When ZnCo(OH)$_{4}$ (#8) is calculated with r2SCAN+rVV10, the net magnetic moment μ is 0.00 μB per atom. We ran r2SCAN+rVV10 on KPd$_{2}$O$_{3}$ (#166) and found that its net magnetic moment μ is 0.00 μB per atom. When Ba$_{2}$MgB$_{6}$O$_{12}$ (#166) is calculated with r2SCAN, the theoretical E$_{g}$^dir is 6.15 eV. We ran r2SCAN on LuMnFeO4 (P2/m) and found that its formation energy is -2.54 eV/atom. We ran r2SCAN on VRe$_{2}$ (#139) and found that its volume is 14.1 Å^3/atom. When Fe2(SO4)3 (R-3) is measured, the formation enthalpy is -2583 kJ/mol (298.15 K). When Fe2(SO4)3 (R-3) is calculated with r2SCAN+U, the formation energy is -1.60 eV/atom. We ran PBEsol, fully quasi-harmonic on Y3Tc5NiSi6 (F222) and found that its PBEsol orientation-averaged coefficient of linear thermal expansion α at 300 K in the full quasiharmonic approximation is 7.0 ppm/K. We ran r2SCAN+rVV10 on BeHF (Pmna) and found that its formation energy is -1.73 eV/atom. When CuAl3As2Se2 (P-4m2) is calculated with r2SCAN, the theoretical density is 4.22 g/cm³, the decomposition energy (negative if stable) is 10 meV per atom and the E$_{coh}$ is 3.86 eV/atom. We ran r2SCAN+U+rVV10 on RbMnTiO$_{4}$ (#12) and found that its theoretical density is 4.62 g/cm³. We ran r2SCAN on MgTi2H7 (Immm) and found that its theoretical density is 3.06 g/cm³, its E$_{coh}$ is 3.06 eV/atom and its density of states at the Fermi energy is 0.155 per eV per atom. We ran r2SCAN on Pd2As (Fm-3m) and found that its formation energy is -0.32 eV/atom. When La2O2Br (R-3m) is calculated with r2SCAN+rVV10, the formation energy is -3.13 eV/atom. Experiment gives NbSi2 (hexagonal, P6222) a formation enthalpy of -138.1 kJ/mol (298 K). When C11b NbSi$_{2}$ is calculated with PBE, the formation energy is -0.45 eV/atom. As measured, ZnCO3 (R-3c) has a density of 4398 kg/m³ (293 K). When smithsonite (ZnCO3) (R-3c) is calculated with r2SCAN+U, the theoretical density is 4.46 g/cm³ and the decomposition energy (negative if stable) is -101 meV per atom. Experiment gives GdN (Fm-3m) a formation enthalpy of -331 kJ/mol (rock salt). When rock-salt GdN is calculated with PBE, the formation energy is -1.55 eV/atom. When LiPb (#166) is calculated with r2SCAN, the theoretical bandgap energy is 0.00 eV. When OsOF$_{5}$ (#62) is calculated with r2SCAN+rVV10 (remark: the magnetic order is undecided), the net magnetic moment μ is 0.14 μB per atom. We ran PBE on Ta3WB3C (Cmcm) and found that its net magnetic moment μ is 0.00 μB per atom. When Si$_{2}$BON$_{3}$ (#31) is calculated with r2SCAN, the formation energy is -1.62 eV/atom. When SrYbSi2P4 (C2) is calculated with r2SCAN+rVV10, the modulus of elasticity in shear is 25 GPa and the elastic modulus (E) is 66 GPa. We ran r2SCAN+U on SrMnO$_{2}$ (#36) and found that its maximum local magnetic moment is 3.92 μB, its net magnetization is 0.00 T and its ferromagnetic stabilization energy relative to the lowest competing magnetic order is -108 meV per magnetic atom. We ran PBE on LaMgAg$_{2}$ (#225) and found that its theoretical density is 6.55 g/cm³, its decomposition energy (negative if stable) is 17 meV per atom, its E$_{coh}$ is 2.98 eV/atom and its density of states at the Fermi energy is 1.15 per eV per atom. When HfRe$_{2}$B$_{2}$C (#123) is calculated with r2SCAN, the net magnetic moment μ is 0.00 μB per atom. When Ta$_{3}$WOs$_{4}$B$_{2}$ (#127) is calculated with PBE, the theoretical density is 17.95 g/cm³, the decomposition energy (negative if stable) is 83 meV per atom, the E$_{coh}$ is 8.22 eV/atom and the density of states at the Fermi energy is 0.30 per eV per atom. When Eu$_{4}$N$_{2}$HBr (#166) is calculated with r2SCAN, the formation energy is -1.27 eV/atom. We ran HSE06 on Ca$_{2}$MgP$_{2}$ (#26) and found that its net magnetic moment μ is 0.00 μB per atom. When LuPt2Cd (I4/mmm) is calculated with r2SCAN, the formation energy is -0.93 eV/atom. When Ce$_{3}$S$_{4}$ (#220) is calculated with PBE, the net magnetic moment μ is 0.56 μB per atom. When Zr$_{2}$Ta$_{3}$Os$_{2}$Ir$_{3}$ (#71) is calculated with PBE, the incompressibility is 223 GPa. In experiments on NiAs (P63/mmc), the formation enthalpy is -72 kJ/mol (hexagonal, 298 K). We ran r2SCAN+rVV10 on nickeline (NiAs) (#194) and found that its formation energy is -0.31 eV/atom. We ran r2SCAN on NaCuFe$_{2}$Se$_{3}$S (#8) and found that its maximum altermagnetic spin splitting is 0.35 eV, its average AM spin splitting is 0.070 eV and its energy of the lowest non-altermagnetic order relative to the lowest altermagnetic order is -0.2 meV per magnetic atom.